DFT results

| formula | symmetry | functional | bulk modulus B<sub>0</sub> [GPa] |
|---|---|---|---|
| Na2CaO2 | P-3m1 | r2SCAN meta-GGA | 72 |